First-principles data

| Crystal | Symmetry | Functional | Bulk modulus (Reuss bound) at room temperature calculated with r²SCAN [GPa] |
|---|---|---|---|
| barium hexafluorosilicate | R-3m, #166 | r²SCAN, Reuss's bound at 300 K | 55.4 |